Computed values

Q: What does vdW-DF give for CaLaPt2Ni6B2 (P6/mmm) (+2% biaxial strain in the (0001) plane)?
A: The DOS near EF (about ±0.4 eV) is 0.478 states/eV per atom.